We ran r2SCAN+U on Si4O7 (R-3) and found that its net moment is 0.00 μB per atom. We ran r²SCAN on MnCoB (Fmmm) and found that its net moment is 0.63 μB per atom. We ran r²SCAN on TlVF$_{3}$ (P6$_{3}$mc) and found that its net moment is 0.00 μB per atom. We ran r2SCAN+U on Cs4Mn3(AsF6)F9 (Pmmn) and found that its net moment is 0.00 μB per atom. We ran r2SCAN+U on BaFe$_{2}$TiO$_{6}$ (C2/m) and found that its net moment is 0.00 μB per atom. When Mg$_{3}$AgSb$_{3}$ (Cm) is calculated with r2SCAN+rVV10, the net moment is 0.00 μB per atom. We ran r²SCAN on Zn$_{3}$InAlN$_{4}$ (Pc) and found that its net moment is 0.00 μB per atom. When Cu2Mg2CdNiV4O16 (C2/m) is calculated with r2SCAN+U, the net moment is 0.00 μB per atom. We ran r²SCAN on YWB4 (Cmmm) and found that its net moment is 0.00 μB per atom. We ran r²SCAN on FeGa$_{2}$Al (P4$_{2}$/m) and found that its net moment is 0.00 μB per atom. We ran r2SCAN+U on YTiO3 (Cc) (remark: the magnetic order is undecided) and found that its net moment is 0.07 μB per atom. Measurements on YTiO3 (phase not stated) find a saturation moment per atom of 0.168 μB (single crystal, 4.2 K). When MgCoTe$_{3}$ (P$\bar{3}$) is calculated with r2SCAN+rVV10, the net moment is 0.00 μB per atom. We ran r²SCAN on Ag2HfSiO5 (P212121) and found that its net moment is 0.00 μB per atom. We ran r²SCAN on TaPd$_{2}$Ge$_{3}$ (P2$_{1}$/m) and found that its net moment is 0.00 μB per atom. When RbTlGe$_{2}$Te$_{3}$ (P2$_{1}$3) is calculated with r2SCANh, the net moment is 0.00 μB per atom. When NbWFe4 (P63mc) is calculated with r²SCAN, the net moment is 1.70 μB per atom. When CrAgGe$_{2}$ (Cmmm) is calculated with r²SCAN, the net moment is 0.01 μB per atom. We ran r²SCAN on ZnTiN2 (I-42d) and found that its net moment is 0.00 μB per atom. We ran r²SCAN on CaRuSiSe$_{5}$ (Pmmn) (remark: the magnetic order is undecided) and found that its net moment is 0.02 μB per atom. When K5Ag6TbCu2F32 (P2) is calculated with HSE06 (remark: 4f moments left out), the net moment is 0.00 μB per atom. When CdIn4As4Te (I-4) is calculated with r2SCAN+rVV10, the net moment is 0.00 μB per atom. We ran r²SCAN on Ti$_{7}$CrGa$_{4}$ (P6$_{3}$/mmc) and found that its net moment is 0.12 μB per atom. When Au$_{2}$SnMoS$_{6}$ (P2$_{1}$/m) is calculated with r2SCAN+rVV10, the net moment is 0.00 μB per atom. We ran r2SCAN+rVV10 on Tl$_{8}$BaSnTe$_{6}$ (I4/m) and found that its net moment is 0.00 μB per atom. We ran r2SCAN+rVV10 on PtWCl$_{6}$ (P$\bar{3}$) (remark: the magnetic order is undecided) and found that its net moment is 0.04 μB per atom. We ran r²SCAN on CrFe$_{7}$Be$_{15}$Si (R3m) and found that its net moment is 0.70 μB per atom. We ran r²SCAN on Sc$_{2}$Ge$_{5}$ (Pmm2) and found that its net moment is 0.00 μB per atom. We ran r2SCAN+U on BiFe$_{2}$O$_{5}$ (Pbam) and found that its net moment is 0.00 μB per atom. When TiTa$_{2}$Cr$_{6}$ (I4$_{1}$/amd) is calculated with r²SCAN, the net moment is 0.00 μB per atom. We ran r²SCAN on CaMn3Ge (P6/mmm) and found that its net moment is 0.00 μB per atom. When Th$_{4}$CoPd$_{14}$In (C2/m) is calculated with r²SCAN, the net moment is 0.00 μB per atom. We ran r²SCAN on CsFeSiO$_{4}$ (Pmc2$_{1}$) and found that its net moment is 0.00 μB per atom.